With DFT (PBE), we obtain for NbAu7 [Im-3m] a formation energy of 0.18 eV atom⁻¹.